ZrRuRhCu [F-43m, #216], wavelength: 633, thickness: 10 by r2SCAN meta-GGA → C*$_{ab}$ 4, flat-surface solar absorptance 35 %, visible light transmittance of a film 10 nm thick 24 %, energy width of the hyperbolic regime 0.00 eV, reflectance difference between polarizations at 633 nm 0 points, ⟨σ$_{abs}$⟩/V over the 400–700 nm band for a small sphere in H₂O 12.0 μm² per μm³
CaCdTl$_4$ [Cmmm, #65], wavelength: 300, thickness: 10 by DFT (PBEsol) → C*$_{ab}$ 1, flat-surface solar absorptance 21 %, visible light transmittance of a film 10 nm thick 17 %, energy width of the hyperbolic regime 0.00 eV, reflectance difference between polarizations at 300 nm 2 points
ZrNiIn [P-62m, #189], wavelength: 633, thickness: 10 by r2SCAN+rVV10 → C*$_{ab}$ 2, flat-surface solar absorptance 44 %, luminous transmittance T$_{lum}$ at a film thickness of 10 nm 17 %, energy width of the hyperbolic regime 0.30 eV
Na$_2$InSn [Pmmm, #47], wavelength: 633, thickness: 10 by DFT (PBEsol) → C*$_{ab}$ 16, flat-surface solar absorptance 21 %, visible light transmittance of a film 10 nm thick 45 %, energy width of the hyperbolic regime 0.53 eV, reflectance difference between polarizations at 633 nm 69 points
ZrNb$_3$Sn$_2$C$_2$ [P3m1, #156], wavelength: 450, thickness: 10 by DFT (PBEsol) → C*$_{ab}$ 3, flat-surface solar absorptance 42 %, visible light transmittance of a film 10 nm thick 28 %, energy width of the hyperbolic regime 0.00 eV, reflectance difference between polarizations at 450 nm 1 points
ordered AgTe$_{1.5}$Se$_{0.5}$ [P-3m1, #164], wavelength: 633, thickness: 10 by DFT (PBEsol) → C*$_{ab}$ 1, flat-surface solar absorptance 22 %, visible light transmittance of a film 10 nm thick 18 %, energy width of the hyperbolic regime 0.00 eV, reflectance difference between polarizations at 633 nm 7 points, ⟨σ$_{abs}$⟩/V over the 400–700 nm band for a small sphere in H₂O 12.0 μm² per μm³
ScTaCN [P4/nmm], wavelength: 633, thickness: 10 by r2SCAN+rVV10 → C*$_{ab}$ 9, flat-surface solar absorptance 44 %, luminous transmittance T$_{lum}$ at a film thickness of 10 nm 49 %, energy width of the hyperbolic regime 0.91 eV